Simulation summary

formula & space group & theory & remark & energy of formation [eV per atom] & experiment \\
\hline
BaAg₃Pb & I4mm & HSE & - & -0.22 & - \\
barium fluorosilicate & R3̄ & vdW-DF3-opt1 & - & -3.64 & BaSiF6 (R-3m): formation enthalpy -2894 kJ/mol (298 K) \\
Ta₄Zr₂C₃ & P3m1 & r²SCAN+SOC & - & -0.69 & - \\
MgCdGe₂P₄ & I4̄ & GGA-PBEsol & - & -0.20 & - \\
MgHfIr₂ & Fm3̄m & RPA@r²SCAN & - & -0.86 & - \\
AgLaPtAu & R3m & DFT-LDA & doubtful: it includes the strain energy of another functional's geometry & -0.55 & - \\
SrLa₂TiO₆ & R3̄ & GGA-PBEsol & - & -3.25 & - \\
silver thioarsenate & Pmn2₁ & r²SCAN+D4 & - & -0.20 & - \\
ordered SnS₀.₂₅Se₁.₇₅ & P3m1 & SOGGA11 & doubtful: it includes the strain energy of another functional's geometry & -0.28 & - \\
fluorite-type purple gold & - & GGA-PBEsol & - & -0.46 & formation enthalpy -30.2 kcal/mol (298 K) \\
KNaCuAs & Ama2 & PET-OMat-S (machine-learned potential) & - & -0.34 & - \\
Sc₃ZnGa₂ & P4/mmm & GGA-PBEsol & - & -0.57 & - \\
Cs₂SiAsP & Ima2 & r²SCAN+D4 & doubtful: it includes the strain energy of another functional's geometry & -0.60 & - \\
Li₂TlAsO₄ & I4̄2m & HSE & - & -1.58 & - \\
AgScGeS4 & I-4 & HSE & - & -0.90 & - \\
MnCuAl & P4/nmm & SCAN & doubtful: it includes the strain energy of another functional's geometry & -0.18 & - \\
In4GaP2Sb3 & R3m & r²SCAN+D3(BJ)+SOC & doubtful: it includes the strain energy of another functional's geometry & -0.22 & - \\
Nb₃W₂Mo₂ & R3̄m & HSE & - & -0.09 & - \\
ordered Zn₀.₂₅Cd₀.₇₅S & I4̄2m & DFT-LDA & doubtful: it includes the strain energy of another functional's geometry & -0.72 & - \\
CsK₂Cl₃ & P3̄m1 & DFT-LDA & doubtful: it includes the strain energy of another functional's geometry & -2.10 & - \\
HfTiAg & P4/nmm & HSE & - & -0.04 & - \\
MgCd₂HgS₄ & P3m1 & PET-MAD-S 1.6+D3(BJ) (machine-learned potential) & - & -0.92 & - \\
Cs5AuSOSe & P4mm & r²SCAN & - & -1.13 & - \\
LaAg₂HgSi & I4mm & HSE & - & -0.36 & - \\